PBE0-D3(BJ) predicts that the gas-phase reaction TaCl4(SMe) → TaCl4 + SMe (remark: not checked against measurements) has a BDE at 298 K of 262.5 kJ/mol and a ΔS of reaction at T = 298 K and p = 1 bar of 174 J/(mol K). DD-r2SCAN predicts that osmium at the hafnium position (Os_Hf) in baddeleyite-type HfO₂ (total magnetic moment 1 μB for q = -3 and 0 μB for q = -4, metastable configuration at q = -3) (remark: one charge is never the lowest (negative U)) has a transition level ε(−3/−4) measured from the VBM of 4.83 eV and a transition level ε(−3/−4) measured down from the CBM of 1.75 eV.